| Crystal | Space group | Theory | Remark | Mean atomic volume [Å3/atom] |
|---|---|---|---|---|
| hexagonal Au₃V | P6₃/mmc, no. 194 | CHGNet 0.3.0 (machine-learned potential) | not the ground state | 17.1 |
| orthorhombic Bi₃Nb₄Sc₄As | Amm2, no. 38 | GGA-PBEsol | - | 20.7 |